First-principles data

Q: What does PBEsol ΔSCF on r2SCAN geometries give for a Si atom (bonded to 4 O at 1.58 to 1.69 Å; bonded to the added O; 2.8 Å into the amorphous SiO2 from the electrode's outer plane) at interstitial O (1.8 Å into the amorphous SiO2 from the electrode's outer plane) in a stack of metal-insulator-metal stack (amorphous SiO2, TiN(001) electrodes, O excess of 1.7 atoms/nm²) (remark: atoms' shifts narrowly missed their lab check; one small model of the interface; the oxide's binding energies are probably too high)?
A: The Si 2p core-electron binding energy (CEBE) from the Fermi level, with one-line calibration to experiment is 102.79 eV.

Task: estimate the PBEsol ΔSCF on r2SCAN geometries result for an added Si atom (bonded to 1 O at 1.68 Å and 3 N at 1.78 to 1.88 Å; 0.5 Å outside the electrode's outer plane) at Si on Ti's site (0.5 Å outside the electrode's outer plane) in a stack of TiN(001)/monoclinic HfO2(010)/TiN(001) capacitor (remark: atoms' shifts narrowly missed their lab check; one small model of the interface; the stack has a lower, rebuilt form; the oxide's binding energies are probably too high).
Answer: Si 2p core-electron binding energy (CEBE) from the Fermi level, with one-line calibration to experiment 101.73 eV